First-principles data

We ran DFT-LDA on magnesium- and zirconium-codoped wurtzite GaN, with 16.7% and 16.7% of cation sites occupied, respectively ((0001) film, equibiaxial strain 0%, one SQS realization, cell contents Ga32Mg8Zr8N48) (remark: not checked against measurements) and found that its longitudinal sound velocity v_33^D is 6.99 km/s.